GGA-PBE gives CdZnS2 in P-4m2 (-1.5% uniaxial deformation along [100]) an elastic strain energy of 1.191 meV/atom and a σ_uniaxial (tensile > 0) of -1.014 GPa.

DFT-LDA gives MgCdZn3Se5 in R3m a calculated band-gap energy of 0.70 eV.

GGA-PBE gives a 2D form of ZrSe2 a mean in-plane stiffness (2D Young's modulus) of 62.09 N/m.

DFT-LDA predicts that anti-CdI2-type Ta2C (P = 5 GPa) has a N(E) within ~0.2 eV of E_F of 0.240 states/eV per atom.

GGA-PBEsol gives Nb2S5 in Pmmn a formation energy of -0.66 eV atom⁻¹.

PET-OMat-S (machine-learned potential) predicts that W3Mo5N8 in C2/m has a volume of 10.1 Å³ per atom.

GGA-PBE gives Fe2PtNi in P2/m (+1.5% uniaxial deformation along [010]) an a-axis length of 4.440 angstrom, a lattice constant b of 2.703 angstrom, a unit cell dimension c of 4.498 angstrom, a volumetric mass density of 11.81 g/cc, a mean nearest-neighbour distance of 2.599 angstrom and a distance from nickel to the closest atom in its first coordination shell of 2.599 angstrom.

rev-vdW-DF2 predicts that Ge2Ga2Te5 in P-3m1 has a volume of 27.2 Å³ per atom.

GGA-PBEsol predicts that TiMoSi4 in Amm2 (+0.8% uniaxial strain along [100]) has a calculated band-gap energy of 0.00 eV.

WC gives a sheet of ZrSnSe4 a work function of 5.84 eV.

PBE+rVV10L predicts that InGa3Te4 in P3m1 has a formation energy of -0.30 eV atom⁻¹.

DFT-LDA gives D03 Fe3Ni (P = 3 GPa) a N(E) within ~0.2 eV of E_F of 1.280 states/eV per atom, an avg. Fermi velocity v_F of 1.918 10⁵ m/s, a spin polarisation in the vicinity of the Fermi level of -58.06 % and a largest single-site spin moment (m_max) of 2.568 μ_B.

GGA-PBE gives SiGe in P63/mmc a N(E) within ~0.2 eV of E_F of 0.371 states/eV per atom and a ΔE relative to Pmma of 326.9 meV/atom.

DFT-LDA gives W3HfSe6Te2 in P3m1 a N(E) within ~0.4 eV of E_F of 0.143 states/eV per atom.

GGA-PBEsol gives TiWRh3Co3 in P-4m2 a N(E) within ~0.2 eV of E_F of 0.812 states/eV per atom.

GGA-PBEsol predicts that Li3PS4 in I-42m (+2% uniaxial deformation along [110]) has a volume of 19.2 Å³ per atom.